Simulation summary

- Hf2Se [P63/mmc]: r2SCAN meta-GGA density 11.56 g/cm³, energy above competing phases -43 meV/atom, cohesive energy 6.02 eV/atom, states at Fermi level 0.35 per eV per atom
- Zn2GeTe4 [I-42m, No. 121]: r2SCAN+rVV10 energy of formation -0.31 eV per atom
- MoGeSi [Pnma, No. 62]: r2SCAN meta-GGA energy of formation -0.31 eV per atom
- Ti3C2F2 [P-3m1, No. 164]: r2SCAN+rVV10 volume 10.9 Å³ per atom
- Ba3MgS4 [I-43m, No. 217]: r2SCAN meta-GGA energy of formation -2.08 eV per atom
- La4CuFe2O12 [P-1, No. 2]: r2SCAN+U largest atomic moment 3.62 μB, magnetisation 0.35 T, size of the spin polarisation at Fermi level 99 %, lead of parallel spins over the best other order 23 meV per magnetic atom
- NaZnP [R3m]: r2SCAN+rVV10 density 3.06 g/cm³, cohesive energy 2.54 eV/atom
- Tl2TiCl6 [Fm-3m, No. 225]: DFT (PBE) density 4.35 g/cm³, energy above competing phases -20 meV/atom, cohesive energy 3.39 eV/atom
- EuPtGaSn [Cmc21, No. 36]: r2SCAN meta-GGA density 10.12 g/cm³, energy above competing phases 23 meV/atom, cohesive energy 4.33 eV/atom, states at Fermi level 0.52 per eV per atom
- potassium tetraoxorhenate(VII) (KReO4) [Cmcm, No. 63]: r2SCAN+rVV10 density 4.56 g/cm³, energy above competing phases 58 meV/atom, cohesive energy 5.39 eV/atom [measured: KReO4 (tetragonal, I41/a): density = 4.68 g/cm³]
- Ba2Mn2Sb2O [P63/mmc, No. 194]: DFT (PBE) net moment 0.00 μB per atom
- CaO [F-43m]: r2SCAN meta-GGA energy of formation -2.98 eV per atom [measured: CaO (cubic, Fm-3m): formation enthalpy = -634.9 kJ/mol, or -3.29 eV/atom (298 K)]